Calculated properties

When ZrMn₆GaSn₅ (P6̄m2, No. 187) is calculated with BEEF-vdW, the DOS within ~0.4 eV of EF is 0.755 states/eV per atom, the degree of spin polarisation around EF is -15.82 % and the largest atomic spin magnetic moment is 2.619 μ_B. We ran PBEsol+SOC on L12 TiRh₃ and found that its DOS within ~0.4 eV of EF is 0.917 states/eV per atom. We ran r²SCAN on the (010) face of ScHf₃Pt₂ (Pmc2₁, No. 26) (8.1 Å thick film) and found that its avg. NN distance rNN is 2.634 angstrom, its film thickness (nucleus to nucleus) is 6.715 angstrom and its minimum distance between any two atoms is 2.605 angstrom. When a neutral C interstitial in La2H5 (I41/amd) (28-atom cell) is calculated with r²SCAN, the DOS within ~0.4 eV of EF is 0.023 states/eV per atom. We ran PBEsol on a Se_Br center in RbCaBrI₂ (P2₁/m, No. 11) (site fraction 1/6) and found that its cell spin magnetic moment is 1 μ_B. We ran vdW-DF-cx on CuInSn (P42/mmc) and found that its DOS within ~0.2 eV of EF is 0.343 states/eV per atom. When Au substituting for Ru in YRu2Ga2B (P4/mmm) (1 in 8) is calculated with PET-OMat-S (machine-learned potential), the substitution energy E_sub is 1.82 eV. We ran r²SCAN on NaBa₂Sr₂Ta₃O₁₂ (Fmmm, No. 69) and found that its formation energy per atom is -3.16 eV per atom. When the (010) face of Sr₂AgAl (P2₁/m, No. 11) (4.7 Å thick film) is calculated with PBEsol, the DOS within ~0.2 eV of EF is 0.895 states/eV per atom. When a Br_At center in PbAt₂ (C2/m, No. 12) (site fraction 1/24) is calculated with LDA, the substitution energy E_sub is -0.70 eV. When As substituting for Si (site 1 of 2) in SrCaAuSi3 (Fmmm) (1 in 12) is calculated with SG4, the DOS within ~0.4 eV of EF is 0.260 states/eV per atom. When a neutral La_Cu center (site 1 of 2) in La₂Cu₃Ga (Fmmm, No. 69) (supercell of 36 atoms) is calculated with PBEsol, the DOS within ~0.4 eV of EF is 0.753 states/eV per atom. When the (101̄1) face of Pd₆Ga₈Al (R3̄, No. 148) (11.7 Å thick film) is calculated with PBEsol, the workfunction is 4.45 eV. When a Zr_Ta center (site 3 of 3) in Ta₃TiVC₅ (R3m, No. 160) (site fraction 1/12) is calculated with TM (remark: doubtful: it includes the strain energy of another functional's geometry), the substitution energy E_sub is -0.44 eV. We ran r2SCAN+SOC on a neutral Al_Ru center in RuPtZnAl (F4̄3m, No. 216) (32-atom cell, chemical potentials of the pure elements) and found that its formation energy E_f is 0.48 eV. When a 2D slab of SnInS₂Br (P2₁/m, No. 11) (1L nanosheet) is calculated with rev-vdW-DF2, the conduction band minimum below the vacuum level is 4.62 eV. When the (110) face of TaV₂Ru (F4̄3m, No. 216) (4.3 Å thick film) is calculated with PBEsol, the surface energy is 2.80 J m-2. When Bi₃SbSe₄Cl₄ (Cm, No. 8) is calculated with HSE06+D3(BJ), the theoretical band gap is 1.61 eV. We ran HSE12s on NiCo₂Pd (P3m1, No. 156) and found that its theoretical band gap is 0.00 eV. When a Cu_Pd center (5-fold site) in Y₂Pd₃ZnSi₄ (P4̄m2, No. 115) (site fraction 1/12) is calculated with r²SCAN, the DOS within ~0.4 eV of EF is 0.313 states/eV per atom. We ran PET-MAD-S 1.6 (machine-learned potential) on Ga substituting for Sn (8-fold site) in Hf5Sn4 (P63/mcm) (1 in 16) and found that its substitution energy E_sub is -0.80 eV. We ran PBEsol on the (110) face of Nb₅Mo₄Al (P4/mmm, No. 123) (9.1 Å thick film) and found that its workfunction is 4.64 eV. When a neutral Rbᵢ center in Rb₄AuBr₃ (Cmmm, No. 65) (supercell of 32 atoms) is calculated with r2SCAN+rVV10, the cell spin magnetic moment is 1 μ_B and the largest atomic spin magnetic moment is 0.041 μ_B. When the (001) surface of GaAl2PAs2 (Immm) (22.7 Å film) is calculated with v2-sregTM, the DOS within ~0.2 eV of EF is 0.362 states/eV per atom.